zinc blende boron arsenide, Sn_B, charge +1 | r2SCAN | Sn-As bond length (4 nearest As atoms) 2.43 angstrom | k_stretch(Sn–As) for the 4 nearest As atoms 13.5 eV/Å²